At the binary-encounter-Bethe (BEB) theory on Hartree-Fock orbitals with an ωB97M-V threshold level, gaseous InMe2(hfac) (name: (hexafluoroacetylacetonato)dimethylindium) (remark: not checked against measurements) shows a 70 eV total electron ionisation (EI) cross-section of 22.9 Å², a 100 eV total electron ionisation (EI) cross-section of 24.0 Å², a 200 eV total electron ionisation (EI) cross-section of 21.2 Å², a 500 eV total electron ionisation (EI) cross-section of 13.6 Å² and a 1000 eV total electron ionisation (EI) cross-section of 8.60 Å².
According to r2SCAN+rVV10, an unsupported (111) nanosheet comprising 5 cationic layers of m-HfO2 (P21/c) (2 H2O(ads) per side per cell, cell area 49 Å²) (remark: not checked against measurements; sensitive to the arrangement of H; the k-mesh can miss a band edge) has a depth of the bulk conduction band minimum below the mean vacuum level of the two faces of 2.31 eV.
At the r2SCAN+rVV10 level, C2H6 adsorbate on θ-TaN(0001) with 100% NH occupancy of the next N layer sites (molecular adsorption, coverage 1.12 nm⁻²) (remark: an idealized termination) shows a Q_Bader(adsorbate), net of -0.01 e and a work function change upon adsorption of 0.01 eV.
According to HSE06 (partly with r2SCAN force constants) + T-matrix and Boltzmann transport, the Li_C defect in 4H-SiC (4H, C(k) site, q = -1, off-center Li (vacancy-interstitial-like), no phonon-carrier scattering, n_def = 1×10²⁰ cm⁻³, orientational average) (remark: the same calculation in r2SCAN missed its lab check on dopants that give free carriers; the defect's scattering is probably a little low; from a small supercell, whose images affect the defect strongly) has a lattice thermal conductivity at room temperature with a boundary scattering length of 20 nm of 21.9 W/(m K), a lattice thermal conductivity at room temperature with a boundary scattering length of 100 nm of 44.2 W/(m K) and a lattice thermal conductivity at room temperature with a boundary scattering length of 1000 nm of 90.9 W/(m K).
According to HISS, one added water molecule (whole or as two hydroxyls) in amorphous In-Zn oxide (In:Zn = 1:5) (remark: a learned potential made the glass; not checked against measurements, and a related check on crystals missed) has a standard deviation over sites beside voids of the energy as two hydroxyls less that as the whole molecule of 0.15 eV.
According to r2SCAN-D4//PBE0-D3(BJ), the gas-phase reaction TiBr4 + HF → TiFBr3 + HBr (remark: not checked against measurements; the barrier from the reactants' complex may be much higher) has a H_TS − ΣH(separated reactants) at 298 K, one step of 19.9 kJ mol⁻¹.
According to HSE06 on r2SCAN geometries, an O atom (bonded to 2 In, 1 Ga and 1 Zn; 2.53 Å from the defect) at an O vacancy holding two H (charge 0; as two H on metals; the missing O was bonded to 2 In and 2 Ga; nearest metals Ga at 1.8 Å, In at 2.1 Å, Ga at 2.4 Å, In at 2.5 Å and In at 3.6 Å) in amorphous InGaZnO4 (cooled at 270 K/ps) (remark: such values missed their lab check; a learned potential made the glass) has a ¹⁷O quadrupolar coupling constant C_Q of 4.41 MHz.
At the HSE06 level, the H_i defect in zinc blende BAs (ground-state configuration in each charge state) (remark: not checked against measurements) shows a (0/-1) charge transition level above the VBM at -1.5% hydrostatic volume change of 0.928 eV, a (0/-1) charge transition level above the VBM at +1.5% hydrostatic volume change of 0.990 eV, an ε(0/-1) − E_VBM at -2% (001) biaxial strain, lowest-energy orientation of 0.792 eV, an ε(0/-1) − E_VBM at +2% (001) biaxial strain, lowest-energy orientation of 0.832 eV, a thermodynamic transition level (0/-1) relative to the valence band maximum, uniaxial stress along [110] giving -1% strain, energetically preferred orientation of 0.899 eV and a thermodynamic transition level (0/-1) relative to the valence band maximum, uniaxial stress along [110] giving +1% strain, energetically preferred orientation of 0.953 eV.
According to HSE06 ΔSCF on r2SCAN+rVV10 geometries, an Al atom (in C2H6Al; bonded to 2 C, and to O and F of the surface) of reacted AlMe3 (split into C2H6Al (on F and O) and CH3 (on Si)) on amorphous SiO2 with 4.1 F per nm² (coverage 0.69 per nm²) (remark: not checked against measurements; one small patch, and a learned potential made the glass; the surface is metastable, as it has a lower form; other products may be lower) has an aluminum 2p3/2 core-electron binding energy shift (ΔCEBE) from Al bonded to 3 C in an isolated Al(CH₃)₃ molecule of 0.55 eV.
According to LAK on r2SCAN geometries, an In atom (bonded to 4 O and 1 H; to 5 O without the defect; 1.99 Å from the defect) at an O vacancy holding two H (charge +2; as one H on metal and a hydroxyl; the missing O was bonded to 2 In, 1 Ga and 1 Zn; nearest metals Ga at 1.7 Å, In at 2.2 Å, Zn at 2.6 Å, In at 2.7 Å and Ga at 3.7 Å) in amorphous multicomponent oxide with In, Ga and Zn cations in a mole ratio of 1:3:2 (remark: such values missed their lab check, which had only other elements; a learned potential made the glass) has a ¹¹⁵In NMR quadrupolar coupling parameter C_Q of -301 MHz.
According to optB88-vdW//rev-vdW-DF2, the reaction Ni(CH2CHCH2)* → Ni* + CH2CHCH2* on Ni/Si-terminated NiSi(111) (remark: this method puts whole depositions too far uphill) has a reaction energy with each species adsorbed separately of -0.56 eV.
At the rev-vdW-DF2//r2SCAN+rVV10 level, the reaction HfCl4 → HfCl3* + Cl* at a full inhibitor layer of p-toluidine (bound by toluidine → C7H8N* + ½ H2; 2.0 per nm²) on bare W(110) (1.48 nm² cell) (remark: not checked against measurements) shows an energy of the adsorbed products relative to the separated reactants of -0.59 eV.
According to transition-state theory on HSE06-D3(BJ)//r2SCAN+rVV10 with a CCSD(T) cluster correction, the etch step (*N)2(*NH)SiCl + HF(g) + H2O(g) → (*N)2(*NH)SiF + HCl(g) + H2O(g) (HF replacing Cl, with H2O as the proton's relay) on β-Si3N4(0001) with 6.0 × 10¹⁴ NH2/cm² and 6.0 × 10¹⁴ NH/cm² (cell area 1.50 nm²) (remark: r2SCAN+rVV10 missed its lab check on barriers) has a base-10 logarithm of the first-order rate constant in s⁻¹ for reaction of the adsorbed reactant at 25 °C of -19.2, a base-10 logarithm of the first-order rate constant in s⁻¹ for reaction of the adsorbed reactant at 250 °C of -5.3 and a base-10 logarithm of the first-order rate constant in s⁻¹ for reaction of the adsorbed reactant at 600 °C of 2.1.
According to harmonic transition-state theory on RPBE//rev-vdW-DF2, the dissociation of adsorbed CHNH2 into adsorbed CNH2 and H on the Al/Rh-terminated RhAl(110) surface has a log10 of the forward rate constant in s⁻¹ at 200 °C of 6.1, a log10 of the forward rate constant in s⁻¹ at 300 °C of 7.3, a log10 of the forward rate constant in s⁻¹ at 400 °C of 8.2 and a 300 °C reverse rate constant per site at unit coverages, log10(k/s⁻¹) of 5.1.
At the PBEsol + Landauer transport level, Ni on the Ru site at the Σ3 (112)[1-10] symmetric tilt grain boundary of CsCl-type RuAl (solute coverage 1.15 atoms/nm²) (remark: the same calculation in r2SCAN missed its lab check on pure metals' clean boundaries; the solute hardly binds there; the solute's site lies off the boundary plane; may not be converged) shows a Δγ_GB (specific resistance change from the clean GB) of 0.073 fΩ m², an area-specific resistance of 0.695 fΩ m², an electron reflection coefficient R (mean) of 48.7 % and a Landauer–Büttiker conductance per unit area of 0.7008 ×10¹⁵ S/m².
According to scalar-relativistic ωB97M-V, an isolated neutral C–Sb atom pair (zero of energy at infinitely separated atoms, lowest electronic state obtained) (remark: not checked against measurements) has an interaction energy at a separation of 1.1 Å of 34.52 eV, an interaction energy at a separation of 1.2 Å of 20.44 eV, an interaction energy at a separation of 1.3 Å of 10.98 eV, an interaction energy at a separation of 1.4 Å of 4.805 eV, an interaction energy at a separation of 1.5 Å of 0.936 eV and an interaction energy at a separation of 1.6 Å of -1.339 eV.
At the ωB97M-V//ωB97X-D3(BJ) level, the gas-phase dissociative electron attachment e⁻ + ZnEtI → ZnEt⁻ + I (remark: not checked against measurements) shows a reaction threshold energy from thermochemistry at 0 K of 2.60 eV.
According to HSE06, the Ru_In defect in ordered In0.125Al0.875N (Cm) (atomically ordered alloy, each species in equilibrium with its pure elemental phase) (remark: a hybrid suits this metal reservoir poorly; not checked against measurements) has a defect formation energy E^f for a mid-gap Fermi level of 2.07 eV, a q minimizing the formation energy E_f(q) at E_F = E_g/2 above the VBM of 1 e, an energy of formation for net charge +2 with the electron chemical potential at the VBM of -1.03 eV, an energy of formation for net charge +1 with the electron chemical potential at the VBM of -0.20 eV, an energy of formation for net charge 0 with the electron chemical potential at the VBM of 2.64 eV and an energy of formation for net charge -1 with the electron chemical potential at the VBM of 6.00 eV.
At the transition-state theory on optB88-vdW//r2SCAN+rVV10 level, Hf(NO3)4 adsorbed on a full inhibitor layer of bis(dimethylamino)dimethylsilane (bound by SiMe2(NMe2)2 → SiC6H17N2* + ½ H2; 1.9 per nm²) on pristine Ru(0001) (surface cell area 1.57 nm²) (remark: not checked against measurements; the inhibitors move aside, over an unknown barrier; with estimated vibrations) shows an Arrhenius activation energy E_a,des for desorption of the intact molecule, T = 250 °C of 2.65 eV, a log10 of the molecular desorption rate constant in s⁻¹ at 150 °C of -12.8, a log10 of the molecular desorption rate constant in s⁻¹ at 250 °C of -6.8 and a log10 of the molecular desorption rate constant in s⁻¹ at 350 °C of -2.7.
At the RPBE level, Mn_5 on TiN(111):NH, with NH in all sites of the next N layer (no reaction with the surface) (remark: the same calculation in r2SCAN+rVV10 missed its lab check; a larger cell may hold a lower, longer shape; rests on an intact structure that is metastable against reacting with the surface; an idealized termination) shows an energy of the heaped or upright form less the flat-lying form of -0.83 eV.
According to RPBE//rev-vdW-DF2, the surface reaction CCNH2_ads → CNH2_ads + C_ads over Co(0001) has an activation energy from the adsorbed reactant of 1.06 eV.
At the HSE06 on r2SCAN geometries level, Cr on Ga's site at the threading mixed (a+c) dislocation in GaN (P63mc) (b = 1/3⟨11-23⟩, line direction [0001], slip plane (1-100), lowest-energy core found, one defect every 10.4 Å along the line) (remark: not checked against measurements) shows a bulk defect level (0/-1) above E_v of 3.01 eV.
According to HSE06 ΔSCF, a C atom (bonded to 4 Si at 1.86 to 1.88 Å; 3.1 Å from the defect's centre; 5.3 Å into the 4H-SiC from the interface) at a C vacancy (charge 0; 3.8 Å into the 4H-SiC from the interface) in a stack of 4H-SiC(11-20)/SiO2 interface structure (remark: atoms' shifts narrowly missed their lab check; one small model of the interface) has a C 1s CLS vs. the same atom with the defect absent of -0.18 eV.
According to DLPNO-CCSD(T)/CBS//B3LYP-D4 plus ωB97M-V/SMD solvation, the aqueous cleavage of the Si-O bond of Si(OSiH3)(OH)2-OSiH3 (a cluster model of SiO2) by HF2⁻ (3 further explicit waters, etchant at 1 mol/L, associative path) (remark: this method missed its lab check; the change with temperature is unreliable) has a base-10 logarithm of the per-bond Eyring rate in s⁻¹ at 80 °C and an etchant concentration of 1 mol L⁻¹ of 2.4.